First-principles data

Crystal	System	Theory	Remark	out-of-plane electrostatic potential difference Δφ, vacuum above minus below [V]
2D heterojunction of monolayer SnSe2 and polar α-In2Se3-structured monolayer Ga2Se3	(1×1)/(1×1) cell, lattice mismatch taken up by the polar layer, its dipole and fourfold-coordinated side facing SnSe2	HSE06-D3(BJ) on r²SCAN+rVV10 geometries	not checked against measurements	1.247
single-layer α-In2Se3-structured AlGaTe3 with atomic planes Te/Al/Te/Ga/Te from the bottom up	reversed form, fourfold metal above, in the cell of the polar form with fourfold metal below	DFT (PBEsol)	not checked against measurements; the polar form is unstable	1.148
heterostructure of monolayer PtSe2 on polar monolayer CuBiP2S6	√3×√3 supercell stacked on 1×1 with a 30° rotation, lattice mismatch taken up by the polar layer, whose dipole points away from the PtSe2 on its side without Cu	rev-vdW-DF2	not checked against measurements	-0.326
bilayer of one GaSe-type AlSe layer on one polar α-In2Se3-type Ga2Se3 layer	polar layer's dipole facing GaSe-type AlSe, which lies on its fourfold side, 1×1 on 1×1 cells, polar layer strained	rev-vdW-DF2	not checked against measurements	1.158
2D heterojunction of monolayer PtS2 and polar α-In2Se3-structured monolayer Al2Te3	2×2/√3×√3 stacking, 30° rotation, mismatch taken up by the polar layer, its sixfold-coordinated side facing PtS2 and its dipole pointing away	optB86b-vdW	not checked against measurements	-1.485